Computed values

Rb2TeCl2F4 in I4/mmm
functional: r²SCAN+rVV10
valence-band separation E$_{v1}$ − E$_{v2}$: 1.83 eV

KAg$_{5}$F$_{6}$ in C2/m, monoclinic
functional: DFT-r2SCAN
valence-band separation E$_{v1}$ − E$_{v2}$: 0.01 eV

KLi$_{2}$AgBr$_{4}$ in I$\bar{4}$2m, tetragonal
functional: r²SCAN+rVV10
valence-band separation E$_{v1}$ − E$_{v2}$: 0.00 eV

Ba$_{4}$ZrAs$_{4}$ in P4$_{2}$/nmc, tetragonal
functional: r²SCAN+rVV10
valence-band separation E$_{v1}$ − E$_{v2}$: 0.00 eV

AlAs$_{3}$O$_{9}$ in Cc, monoclinic
functional: DFT-r2SCAN
valence-band separation E$_{v1}$ − E$_{v2}$: 0.01 eV

Ag$_{10}$Ge$_{4}$O$_{13}$ in P$\bar{1}$, triclinic
functional: DFT-r2SCAN
valence-band separation E$_{v1}$ − E$_{v2}$: 0.00 eV

Li$_{2}$WSiN$_{4}$ in I$\bar{4}$, tetragonal
functional: DFT-r2SCAN
valence-band separation E$_{v1}$ − E$_{v2}$: 0.26 eV

C$_{20}$H$_{13}$BrO$_{5}$ in P$\bar{1}$, triclinic
functional: r²SCAN+rVV10
valence-band separation E$_{v1}$ − E$_{v2}$: 0.00 eV